Computed values

We ran a collision-limit estimate on r²SCAN-D4//PBE0-D3(BJ) with Lindemann falloff on the gas-phase reaction CHCCHCCO → CHCCHC + CO (remark: not checked against measurements; a species has a lower, rearranged form; the products need a change of spin) and found that its log10 of the upper limit to the rate constant in s⁻¹ at 300 °C in 100 Pa of N2 is -18.8.
We ran a collision-limit estimate on ωB97M(2)//PBE0-D3(BJ) with Lindemann falloff on the gas-phase reaction CH3CH2NCH2 → CH2NCH2 + CH3 (remark: not checked against measurements) and found that its log10 of the upper limit to the rate constant in s⁻¹ at 300 °C in 100 Pa of N2 is -12.2.